First-principles data

formula; system; method; remark; result
Si–Si bond cleavage by water in the Si cluster model SiH2(OH)-Si(OH)3 in the aqueous phase; +3 explicit H2O, pure H2O, associative; r2SCAN-D4/SMD//B3LYP-D4; this method missed its lab check; "ΔG‡ at 25 °C (maximum rise in G from the reactants or any prior minimum) 113.6 kJ mol⁻¹; log10 k (Eyring, per bond, k in s⁻¹, 25 °C, pure water) -7.1"
atomic H coadsorbed with 6.8 preadsorbed N atoms per nm² on Mo(110); slab area 1.75 × 10⁻¹⁴ cm² per cell; optB88-vdW//rev-vdW-DF2; "the same calculation in rev-vdW-DF2 missed its lab check on clean surfaces; the clean surface's cell may differ in width"; adsorption energy relative to that on the clean surface (positive = destabilized) 0.14 eV